Simulation summary

formula  space group  case  method  electron affinity [eV]  expt.
gamma-GaSe  #160  two-dimensional structure, 1L  WC  3.71  GaSe (phase not stated): electron affinity = 3.35 eV